Hg3ZnTe4 (I-42m) was studied in HSE06 hybrid DFT, where its calculated band gap equals 0.47 eV.
Within r2SCAN meta-GGA, NiNdGe3 (Cmmm) is found to have a colour CIELAB (L*) of 78, a colour CIELAB (a*) of 0.00, a colour CIELAB (b*) of 4 and a colour CIELAB (C*) of 4.
Within r2SCAN meta-GGA, MoV4Sb4 (I4/m) is found to have a nearest neighbours (V–Sb) of 2.70 Å and a nearest neighbours (V–Mo) of 2.77 Å.
Au5Al2 (C2/c) was studied in r2SCAN meta-GGA, where its plasma frequency equals 5.99 eV, its rms Fermi velocity equals 9.62 ×10⁵ m/s, its resistivity times mean free path equals 13.8 ×10⁻¹⁶ Ω m², its lowest plasma frequency equals 5.73 eV, its highest plasma frequency equals 6.39 eV and its resistivity times mean free path along best axis equals 12.5 ×10⁻¹⁶ Ω m².
AlNaFr2F6 (R-3m) was studied in r2SCAN meta-GGA, where its mean Bader charge (Fr) equals 0.94 e, its mean Bader charge (Na) equals 0.91 e, its mean Bader charge (Al) equals 2.63 e and its mean Bader charge (F) equals -0.90 e.
Within r2SCAN meta-GGA, Ga3IrSc3Si2 (P-62m) is found to have a reflectance (450 nm) of 53 %, a reflectance (550 nm) of 49 %, a reflectance (633 nm) of 49 % and a reflectance (650 nm) of 49 %.
Nb2Co4O9 (P-3c1) was studied in HSE06 hybrid DFT, where its calculated least direct gap equals 3.49 eV.
Within r2SCAN meta-GGA, Sn2GaY2 (C2/m) is found to have a calculated band gap of 0.00 eV.
FePaSi (Cmcm) was studied in r2SCAN meta-GGA, where its unscreened plasma energy of free electrons equals 3.47 eV, its least unscreened plasma energy over polarisations equals 3.06 eV, its lowest plasmon equals 17.61 eV, its sunlight absorbed by an opaque piece equals 43 %, its daylight through a 10 nm film equals 18 % and its width of hyperbolic range equals 0.00 eV.
Within HSE06 hybrid DFT, NiRh2 (P4/nmm) is found to have a calculated band gap of 0.00 eV.
Within r2SCAN meta-GGA, Au3In3Sb (R-3) is found to have an interband ε2 (3 eV) of 7.7 and an interband ε2 (5 eV) of 3.4.
Within r²SCAN+rVV10 shifted to the HSE06 gap, PuTlBr4 (C2/m) is found to have an onset of direct absorption at 1 per μm of 3.47 eV, a calculated onset above band gap of 0.56 eV, an onset of direct absorption at 10 per μm of 5.18 eV, a direct absorption at 589 nm of 0.00 per μm and an efficiency of an ideal solar cell 0.5 μm thick by direct absorption of 2.5 %.